Compound & Symmetry & Method & Remark & net spin moment [μB/atom] \\
\hline
MgHfZr & No. 107 & r2SCAN & - & 0.00 \\
Sc3N2S & No. 194 & r2SCAN & - & 0.00 \\
LaMg2TaN4 & No. 152 & PBEsol & - & 0.00 \\
K2Ag2US4 & No. 12 & r2SCAN & the magnetic order is undecided & 0.22 \\
beta-nickel(II) sulfide & - & r2SCAN & - & 0.00 \\
Ba2Ti3SnO9 & No. 25 & r2SCAN & - & 0.00 \\
Li6C3Br2 & No. 139 & HSE06 & - & 0.00 \\
Y3Ag3Sb4 & No. 220 & r2SCAN+rVV10 & - & 0.00 \\